Calculated properties

Within r2SCAN meta-GGA, a (001)-oriented surface of LaRu2Si2N (I4/mmm, tetragonal) is found to have a H adsorption energy (r2SCAN) of -0.394 eV.